First-principles data

Mo(CO)6 on hydroxyl-covered wurtzite ZnO (10-10) with μ1-OH, bridging OH and H2O densities of 3.0, 3.0 and 3.0 nm⁻², respectively, coverage 0.75 per nm², intact
functional: r2SCAN+rVV10
closest nonbonded contact between adsorbate O and surface Zn: 3.26 Å